PET-OMat-S (machine-learned potential) predicts that AlCuAg2 in P4/mmm, tetragonal has a bulk elastic modulus of 99 GPa.

PET-OMAD-S (machine-learned potential) predicts that Sr3PtAl2InPb2 in Amm2 has a bulk elastic modulus of 46 GPa.